DFT results

ZrHfO4 (P-4m2)
functional: DFT-PBEsol
remark: doubtful
m_h* (harmonic average over directions): 1.610 m_e